Simulation summary

## titanium monosilicide (TiSi) [Pnma], migration of the S interstitial
PBEsol on rescaled r2SCAN geometries results
remark: not checked against measurements
migration barrier for diffusion in three dimensions (without zero-point energy): 2.30 eV
migration barrier for diffusion in three dimensions (with zero-point energy from r2SCAN): 2.28 eV

## N2H4 adsorbed on Mo(321) already carrying 3.6 N(CH3)2 adsorbates per square nanometre, supercell area of 1.11 nm²
optB88-vdW//rev-vdW-DF2 results
remark: the same calculation in rev-vdW-DF2 missed its lab check on clean surfaces
adsorption energy (negative if bound): -1.18 eV
change in adsorption energy from the clean surface (positive if weaker): 0.67 eV